Computed values

## CdO2Cl2 [C2/m, monoclinic]
r²SCAN+rVV10 results
m_h* (DOS): 15 m_e
effective valence band density of states (300 K): 1.5e+21 cm^-3
ΔE to next VB (same spin): 0.01 eV

## TlSeO2F [P21/m, monoclinic]
r²SCAN+rVV10 results
m_h* (DOS): 3.2 m_e
effective valence band density of states (300 K): 1.4e+20 cm^-3
valence-band separation E_v1 − E_v2: 0.00 eV